Simulation summary

HfSe$_{3}$ (P2$_{1}$/m, #11), rhodium atom occupying a hafnium lattice site (RhHf), 1 in 8 by rVV10 → N(E) within ~0.4 eV of E$_{F}$ 0.230 states/eV per atom
Cd$_{3}$Hg$_{3}$SeTe$_{5}$ (Pmm2, #25), neutral mercury vacancy defect (VHg) (site 3 of 3), 24-atom cell, from the pure elements by DFT (LDA) (remark: doubtful: it includes the strain energy of another functional's geometry) → ΔE$_{f}$ 2.17 eV
MgZn$_{5}$SeTe$_{5}$ (P1, #1), bismuth atom occupying a zinc lattice site (BiZn) (site 1 of 5), 1 in 10 by LAK (remark: doubtful: it includes the strain energy of another functional's geometry) → energy of substitution 2.62 eV
AgC$_{2}$N$_{2}$H$_{4}$S (P$\bar{1}$, #2) by rev-vdW-DF2 → theoretical largest gap near E$_{F}$ 2.757 eV, theoretical HOMO-LUMO energy gap ΔE$_{HL}$ 2.757 eV
CuAl$_{2}$Se$_{4}$ (I$\bar{4}$2m, #121) by DFT-PBEsol → N(E) within ~0.2 eV of E$_{F}$ 0.520 states/eV per atom, modulus of rigidity (Hill average) 19.23 GPa, VRH-averaged elastic modulus E 50.14 GPa, elastic constant C$_{11}$ 59.31 GPa, elastic constant C$_{12}$ 42.73 GPa, elastic constant C$_{13}$ 29.06 GPa
Zr3MoV2Si3 (Amm2) by DFT-PBEsol → magnetic moment 0.29 μ_B/atom
NbTe$_{2}$ (Cm, #8) by r2SCAN+D3(BJ) → cell parameter a 6.378 Å, b-axis length 3.682 Å, lattice parameter c 7.184 Å, crystallographic density D$_{x}$ 7.176 g/cm3, mean nearest-neighbour distance 2.795 Å, avg. distance from Te to its 3 NNs 2.796 Å [measured: NbTe2 (C2/m): density 7.6 g/cm³]
WMo$_{2}$Ru$_{5}$ (Fmm2, #42), neutral ruthenium-on-molybdenum antisite defect (RuMo), 32-atom cell by rev-vdW-DF2 → N(E) within ~0.4 eV of E$_{F}$ 0.839 states/eV per atom
LiCaBi (100) surface (Pnma, #62), 11.5 Å film by HSEsol (remark: doubtful: it includes the strain energy of another functional's geometry) → surface energy per unit area 0.92 J/m²
TiTaSn$_{4}$ (I4/mcm, #140), bismuth atom occupying a tantalum lattice site (BiTa), 1 in 4 by WC (remark: doubtful: it includes the strain energy of another functional's geometry) → energy of substitution 1.12 eV
SnGeSi$_{2}$O$_{8}$ (P2, #3), neutral oxygen vacancy defect (VO) (site 1 of 4), 24-atom cell by DFT-HSE06 → theoretical largest gap near E$_{F}$ 3.705 eV, theoretical HOMO-LUMO energy gap ΔE$_{HL}$ 3.705 eV
Nb2AlC MAX phase (P63/mmc), W substituting for Al, 1 in 8 by PET-OMat-S (machine-learned potential) → energy of substitution 1.81 eV